DFT results

zinc-blende beryllium sulfide (F4̄3m, #216); r2SCAN; electron–phonon contribution to dE_g/dT near 300 K (r2SCAN phonons, no thermal expansion): -0.322 meV/K